DFT results

With r2SCAN meta-GGA, we obtain for an O atom (bonded to 2 In and 2 Zn; 3.05 Å from the defect) at interstitial H (charge -1; as a hydroxyl; nearest metals In at 2.5 Å, Zn at 2.6 Å, In at 2.6 Å, Ga at 2.8 Å and Zn at 2.8 Å) in a-InGaZnO4 cooled at a rate of 3 × 10¹² K/s (remark: such values missed their lab check; a learned potential made the glass; it may ionize in a larger cell; metals trap two of the electrons, and in HSE06 such forms are almost never as stable as charge +1) a NQCC C_Q for ¹⁷O of -1.64 MHz and an EFG tensor asymmetry of 0.16.